DFT results

With DFT (r2SCAN), we obtain for an O atom (of a hydroxyl; neighbours In at 2.17 Å (which has 5 O), Zn at 2.18 Å (5 O), In at 2.36 Å (5 O); H at 0.985 Å; 0.98 Å from the defect) at interstitial H (charge -1; as a hydroxyl; nearest metals Zn at 2.5 Å, Zn at 2.5 Å, In at 2.6 Å, In at 2.9 Å and In at 3.1 Å) in non-crystalline In-Zn oxide of metal composition In:Zn = 1:1 (remark: such values missed their lab check; a learned potential made the glass; it may ionize in a larger cell; metals trap two of the electrons, and in HSE06 such forms are almost never as stable as charge +1; includes a lasting rearrangement of the glass) a C_Q (e²qQ/h) of ¹⁷O of -4.89 MHz and an EFG asymmetry parameter η of 0.36. Calculations on an O atom (bonded to 1 In, 1 Ga and 1 Zn; 3.16 Å from the defect) at an O vacancy holding two H (charge 0; as two H on metals; the missing O was bonded to 2 In, 1 Ga and 1 Zn; nearest metals In at 2.0 Å, Ga at 2.3 Å, Zn at 2.6 Å, In at 2.6 Å and Zn at 3.5 Å) in InGaZnO$_4$ in a low-density amorphous state at 4.75 g/cm³ with HSE06 on r2SCAN geometries (remark: such values missed their lab check; a learned potential made the glass; includes a lasting rearrangement of the glass) yield a C_Q (e²qQ/h) of ¹⁷O of 6.41 MHz. With HSE06 on r2SCAN geometries, we obtain for an O atom (bonded to 1 In and 2 Ga; 3.70 Å from the defect) at interstitial H (charge -1; as H on metal; nearest metals Ga at 1.7 Å, Ga at 1.8 Å, Ga at 2.7 Å, Ga at 2.9 Å and Zn at 3.2 Å) in amorphous multicomponent oxide with In, Ga and Zn cations in a mole ratio of 1:4:1 (remark: such values missed their lab check; a learned potential made the glass; usually not the lowest form at this charge) a C_Q (e²qQ/h) of ¹⁷O of 6.13 MHz. With LAK on r2SCAN geometries, we obtain for an O atom (bonded to 3 In and 1 Ga at 1.79 to 2.59 Å) in amorphous In-Ga-Zn oxide (In:Ga:Zn = 3:2:1) (defect-free, quenched sample 4) (remark: such values missed their lab check; a learned potential made the glass) a C_Q (e²qQ/h) of ¹⁷O of -2.96 MHz. Calculations on an O atom (bonded to 2 In and 1 Ga; 3.64 Å from the defect) at an O vacancy (charge +2; the missing O was bonded to 2 In and 1 Ga; nearest metals Ga at 2.1 Å, In at 2.5 Å, In at 2.7 Å, In at 3.1 Å and In at 3.2 Å) in non-crystalline In-Ga oxide of metal composition In:Ga = 3:1 with HSE06 on r2SCAN geometries (remark: such values missed their lab check; a learned potential made the glass) yield a C_Q (e²qQ/h) of ¹⁷O of 6.17 MHz. Calculations on an O atom (bonded to 3 Ga; 2.93 Å from the defect) at an O vacancy with one H 3.0 Å away (charge -1; as H on metal; the missing O was bonded to 3 Ga; the metals nearest to the vacant site are Ga at 1.0 Å, Ga at 1.8 Å, Ga at 2.5 Å, Ga at 3.0 Å and Ga at 3.2 Å) in amorphous-phase Ga$_2$O$_3$ with HSE06 on r2SCAN geometries (remark: such values missed their lab check; a learned potential made the glass; metals trap two of the electrons; includes a lasting rearrangement of the glass) yield a C_Q (e²qQ/h) of ¹⁷O of 4.37 MHz. With HSE06 on r2SCAN geometries, we obtain for an O atom (bonded to 1 In, 1 Ga and 1 Zn; to 2 In, 1 Ga and 1 Zn without the defect; 3.46 Å from the defect) at an O vacancy (charge +2; the missing O was bonded to 3 In and 1 Ga; nearest metals In at 2.4 Å, In at 2.4 Å, In at 2.5 Å, Ga at 2.6 Å and Ga at 2.6 Å) in amorphous multicomponent oxide with In, Ga and Zn cations in a mole ratio of 2:3:1 (remark: such values missed their lab check; a learned potential made the glass; includes a lasting rearrangement of the glass) a C_Q (e²qQ/h) of ¹⁷O of -4.91 MHz. Calculations on an O atom (bonded to 1 In and 2 Ga at 1.83 to 2.22 Å) in amorphous multicomponent oxide with In, Ga and Zn cations in a mole ratio of 1:3:2 (melt-quench model no. 8, without defects) with r2SCAN with semicore states (remark: such values missed their lab check; a learned potential made the glass) yield a C_Q (e²qQ/h) of ¹⁷O of 4.64 MHz. Calculations on an O atom (bonded to 3 In and 1 Zn; 3.87 Å from the defect) at interstitial H (charge +1; as a hydroxyl; nearest metals Zn at 2.4 Å, In at 2.5 Å, In at 2.6 Å, In at 2.7 Å and In at 3.0 Å) in amorphous In-Ga-Zn oxide (In:Ga:Zn = 5:1:6) with DFT (r2SCAN) (remark: such values missed their lab check; a learned potential made the glass; the structure isn't a minimum in HSE06) yield a C_Q (e²qQ/h) of ¹⁷O of 3.10 MHz and an EFG asymmetry parameter η of 0.38. With DFT (r2SCAN), we obtain for an O atom (neighbours Ga at 1.86 Å (which has 4 O), In at 2.02 Å (4 O), In at 2.34 Å (5 O); 1.7 Å from the defect) at an O vacancy (charge +2; the missing O was bonded to 2 In and 1 Ga; nearest metals In at 1.6 Å, Ga at 2.6 Å, In at 2.6 Å, Ga at 3.1 Å and Ga at 3.6 Å) in non-crystalline In-Ga oxide of metal composition In:Ga = 1:2 (remark: such values missed their lab check; a learned potential made the glass; includes a lasting rearrangement of the glass) a C_Q (e²qQ/h) of ¹⁷O of 7.22 MHz and an EFG asymmetry parameter η of 0.23. With DFT (r2SCAN), we obtain for an O atom (bonded to 2 Ga and 1 Zn; 3.77 Å from the defect) at interstitial H (charge +1; as a hydroxyl; nearest metals Ga at 2.4 Å, Ga at 2.5 Å, Ga at 2.5 Å, Zn at 3.0 Å and Ga at 3.1 Å) in non-crystalline Ga-Zn oxide of metal composition Ga:Zn = 5:1 (remark: such values missed their lab check; a learned potential made the glass) a C_Q (e²qQ/h) of ¹⁷O of 6.26 MHz and an EFG asymmetry parameter η of 0.09. With r2SCAN with semicore states, we obtain for an O atom (bonded to 4 Zn at 1.90 to 2.06 Å) in non-crystalline Ga-Zn oxide of metal composition Ga:Zn = 1:5 (melt-quench model no. 5, without defects) (remark: such values missed their lab check; a learned potential made the glass) a C_Q (e²qQ/h) of ¹⁷O of 2.95 MHz. With LAK on r2SCAN geometries, we obtain for an O atom (bonded to 2 In and 2 Ga; 3.41 Å from the defect) at an O vacancy holding one H (charge +1; as H on metal; the missing O was bonded to 2 In and 2 Ga; nearest metals In at 1.9 Å, Ga at 2.0 Å, In at 2.1 Å, Ga at 2.9 Å and Ga at 3.6 Å) in non-crystalline In-Ga oxide of metal composition In:Ga = 2:1 (remark: such values missed their lab check; a learned potential made the glass; includes a lasting rearrangement of the glass) a C_Q (e²qQ/h) of ¹⁷O of -2.96 MHz. With HSE06 on r2SCAN geometries, we obtain for an O atom (bonded to 1 In and 3 Ga; 3.84 Å from the defect) at an O vacancy (charge +2; the missing O was bonded to 3 Ga; nearest metals Ga at 2.1 Å, Ga at 2.5 Å, Ga at 2.8 Å, Ga at 3.1 Å and Ga at 3.2 Å) in non-crystalline In-Ga oxide of metal composition In:Ga = 1:5 (remark: such values missed their lab check; a learned potential made the glass) a C_Q (e²qQ/h) of ¹⁷O of 1.68 MHz. With DFT (r2SCAN), we obtain for an O atom (bonded to 1 In and 3 Zn; 3.88 Å from the defect) at interstitial H (charge -1; as H on metal; nearest metals Zn at 1.6 Å, Zn at 1.7 Å, Zn at 2.8 Å, Zn at 3.1 Å and Zn at 3.2 Å) in non-crystalline In-Zn oxide of metal composition In:Zn = 1:3 (remark: such values missed their lab check; a learned potential made the glass; usually not the lowest form at this charge; includes a lasting rearrangement of the glass) a C_Q (e²qQ/h) of ¹⁷O of 2.31 MHz and an EFG asymmetry parameter η of 0.05. Calculations on an O atom (bonded to 2 Ga and 1 Zn; 3.10 Å from the defect) at an O vacancy with one H 3.9 Å away (charge -1; as H on metal; the missing O was bonded to 4 Zn; the metals nearest to the vacant site are Zn at 1.6 Å, Zn at 1.8 Å, Zn at 1.9 Å, Zn at 2.1 Å and Zn at 2.9 Å) in non-crystalline Ga-Zn oxide of metal composition Ga:Zn = 1:2 with HSE06 on r2SCAN geometries (remark: such values missed their lab check; a learned potential made the glass; it may ionize in a larger cell; metals trap two of the electrons, and in HSE06 such forms are almost never as stable as charge +1) yield a C_Q (e²qQ/h) of ¹⁷O of 4.44 MHz. Calculations on an O atom (bonded to 1 Ga and 2 Zn; 2.37 Å from the defect) at an O vacancy holding one H (charge +1; as H on metal; the missing O was bonded to 2 Ga and 2 Zn; nearest metals Ga at 1.7 Å, Ga at 2.2 Å, Zn at 2.5 Å, Zn at 2.5 Å and Zn at 2.9 Å) in non-crystalline Ga-Zn oxide of metal composition Ga:Zn = 2:1 with HSE06 on r2SCAN geometries (remark: such values missed their lab check; a learned potential made the glass) yield a C_Q (e²qQ/h) of ¹⁷O of 5.43 MHz. Calculations on an O atom (bonded to 2 In, 1 Ga and 1 Zn; 2.71 Å from the defect) at an O vacancy with one H 3.4 Å away (charge -1; as H on metal; the missing O was bonded to 1 Ga and 3 Zn; the metals nearest to the vacant site are Zn at 1.5 Å, Ga at 1.6 Å, Zn at 2.8 Å, Zn at 3.3 Å and Zn at 3.4 Å) in amorphous multicomponent oxide with In, Ga and Zn cations in a mole ratio of 1:1:2 with LAK on r2SCAN geometries (remark: such values missed their lab check; a learned potential made the glass; metals trap two of the electrons, and in HSE06 such forms are almost never as stable as charge +1; the sign means little, as η is near 1) yield a C_Q (e²qQ/h) of ¹⁷O of -2.81 MHz. Calculations on an O atom (bonded to 3 In and 1 Zn; 3.21 Å from the defect) at interstitial H (charge +1; as a hydroxyl; nearest metals Zn at 2.5 Å, In at 2.6 Å, In at 2.6 Å, In at 3.0 Å and Zn at 3.2 Å) in non-crystalline In-Zn oxide of metal composition In:Zn = 5:1 with HSE06 on r2SCAN geometries (remark: such values missed their lab check; a learned potential made the glass) yield a C_Q (e²qQ/h) of ¹⁷O of 2.39 MHz. With HSE06 on r2SCAN geometries, we obtain for an O atom (bonded to 1 Ga and 2 Zn; 2.78 Å from the defect) at interstitial H (charge -1; as H on metal; nearest metals Zn at 1.7 Å, Zn at 1.8 Å, Zn at 2.3 Å, Zn at 2.4 Å and Zn at 2.7 Å) in non-crystalline Ga-Zn oxide of metal composition Ga:Zn = 1:1 (remark: such values missed their lab check; a learned potential made the glass; usually not the lowest form at this charge; includes a lasting rearrangement of the glass) a C_Q (e²qQ/h) of ¹⁷O of 5.15 MHz. With LAK on r2SCAN geometries, we obtain for an O atom (bonded to 3 In and 1 Zn; 3.55 Å from the defect) at interstitial H (charge +1; as a hydroxyl; nearest metals Ga at 2.4 Å, Zn at 2.4 Å, Zn at 2.7 Å, In at 3.0 Å and In at 3.2 Å) in amorphous multicomponent oxide with In, Ga and Zn cations in a mole ratio of 3:1:1 (remark: such values missed their lab check; a learned potential made the glass) a C_Q (e²qQ/h) of ¹⁷O of 3.08 MHz. Calculations on an O atom (bonded to 4 In; 3.36 Å from the defect) at an O vacancy (charge 0; the missing O was bonded to 3 In; nearest metals In at 1.7 Å, In at 2.3 Å, In at 2.5 Å, In at 3.0 Å and In at 3.2 Å) in non-crystalline In-Zn oxide of metal composition In:Zn = 2:1 with LAK on r2SCAN geometries (remark: such values missed their lab check; a learned potential made the glass; the structure isn't a minimum in HSE06) yield a C_Q (e²qQ/h) of ¹⁷O of 2.51 MHz. Calculations on an O atom (bonded to 2 In, 1 Ga and 1 Zn; 3.65 Å from the defect) at interstitial H (charge +1; as a hydroxyl; nearest metals In at 2.5 Å, In at 2.7 Å, In at 2.8 Å, Zn at 2.9 Å and Zn at 3.1 Å) in amorphous multicomponent oxide with In, Ga and Zn cations in a mole ratio of 2:1:3 with DFT (r2SCAN) (remark: such values missed their lab check; a learned potential made the glass) yield a C_Q (e²qQ/h) of ¹⁷O of 1.35 MHz and an EFG asymmetry parameter η of 0.25. Calculations on an O atom (bonded to 2 In and 1 Zn; 3.92 Å from the defect) at an O vacancy with one H 2.9 Å away (charge -1; as H on metal; the missing O was bonded to 2 In, 1 Ga and 1 Zn; the metals nearest to the vacant site are Ga at 1.6 Å, In at 1.9 Å, Zn at 2.3 Å, In at 2.3 Å and Zn at 3.0 Å) in amorphous multicomponent oxide with In, Ga and Zn cations in a mole ratio of 2:1:1 with HSE06 on r2SCAN geometries (remark: such values missed their lab check; a learned potential made the glass; it may ionize in a larger cell; metals trap two of the electrons, and in HSE06 such forms are almost never as stable as charge +1) yield a C_Q (e²qQ/h) of ¹⁷O of 5.52 MHz.